Simulation summary

Au3Ag4 (C2/m) / EAM (force field) / bulk modulus 116 GPa
SrZn2Sb2O8 (P-3) / MACE-MPA-0 (machine-learned potential) / bulk modulus 67 GPa
BeHg3TeS3 (R3m) / PBEsol / bulk modulus 57 GPa
Sc7Sn2Te2 (Imm2) / PET-OMat-S (machine-learned potential) / bulk modulus 67 GPa
In2Ga4PSb5 (P3m1) / MACE-MPA-0 (machine-learned potential) / bulk modulus 48 GPa
Sr2AgPdNi7Au (P-6m2) / MACE-MPA-0 (machine-learned potential) / bulk modulus 97 GPa
YClBr2 (C2/m) / PET-OMat-S+D3(BJ) (machine-learned potential) / bulk modulus 11 GPa
Ti2NbAl3 (P-3m1) / PBEsol / bulk modulus 124 GPa